Calculated properties

| Formula | Symmetry | System | Functional | Remark | Relaxed ΔW_sep per Si atom (bulk-to-surface E_seg, negative if embrittling) [eV] | Change in relaxed work of separation ΔW_sep/W_sep,0 relative to the pure crystal [%] |
|---|---|---|---|---|---|---|
| rhodium | Fm-3m | decohesion at a (111) layer of silicon atoms substituting for rhodium, Si areal density 4.0 nm⁻², i.e. 1 per 4 in-plane primitive cells, uncharged cell, interlayer spacing 2.19 Å at the cut | r²SCAN+rVV10 on r²SCAN geometries | the same calculation in r2SCAN missed its lab check | -0.51 | -6.2 |